Computed values

| compound | case | functional | remark | reaction enthalpy ΔH at T = 298 K [eV] |
|---|---|---|---|---|
| reaction Rh(acac)(CO)2(g) + 1/2 CH3OH(g) → Rh(s) + Hacac(g) + 1/2 HCHO(g) + 2 CO(g) | Hacac: acetylacetone (enol), acac: acetylacetonate | CCSD(T) with measured sublimation enthalpies | - | 0.89 |
| reaction Ni(iPr-amd)2(g) + Al(CH3)3(g) + 1/2 H2(g) → NiAl(s) + 2 CH3CH(CH3)NC(CH3)NC(CH3)CH3(g) + 3 CH4(g) | iPr-amd: N,N'-diisopropylacetamidinate | ωB97M-V with measured sublimation enthalpies and rev-vdW-DF2's formation energy of the solid | this method missed its lab check | -2.38 |
| the reaction 5 MoI4(g) + 3 SiCl4(g) + 6 H2(g) → Mo5Si3(s) + 10 I2(g) + 12 HCl(g) | - | CCSD(T) with measured sublimation enthalpies and rev-vdW-DF2's formation energy of the solid | - | 7.83 |